* HfZr2TiSe8 [P-42m]: HSE06 calculated smallest direct gap 1.018 eV
* orthorhombic Li2ClI [Amm2, orthorhombic], at the lattice parameters of In2ClI: revPBE calculated band gap 3.6 eV
* monoclinic Hf3Zr3CN5 [Cm, monoclinic]: PET-MAD-S 1.6 (machine-learned potential) volume 12 Å³/atom
* trigonal Ga2PAs [P3m1, trigonal], ordering with P3m1 symmetry, 17% of pairs unlike: PBEsol energy relative to the P3m1 order with 33% unlike pairs -0.101 meV/atom
* PbTiO3 [Pm-3m], at 8 GPa: BLYP (remark: without LO-TO splitting) highest zone-center phonon frequency 498 cm-1; vs expt.: PbTiO3 (tetragonal, P4mm) at ambient pressure: highest zone-centre phonon 794 cm⁻¹ (single crystal, A1(LO3) mode, Raman)
* CuCd2GaS4 [I-42m], -3.6% biaxial strain in the (100) plane, other dimensions held: HSE06 calculated band gap 2.0 eV
* tetragonal intermetallic Co4AgCu3 [I4/mmm, tetragonal], uniaxial [001] strain of +2.4%, laterally clamped: PBE (remark: doubtful) uniaxial stress, positive in tension 4.759 GPa
* rhombohedral intermetallic Mn2Ni4InGa [R-3m, rhombohedral], uniaxially strained by -1.2% along [1-100]: PBEsol calculated band gap 0.0 eV